DFT results

Formula  Space group  System  Theory  Density of states within about 0.4 eV of the Fermi energy [states/eV per atom]
WMoP2SbAs  Pm  2 + 2 superlattice  DFT-PBEsol  0.357
CoNiGe4  P4/mmm  -  DFT-PBE  0.394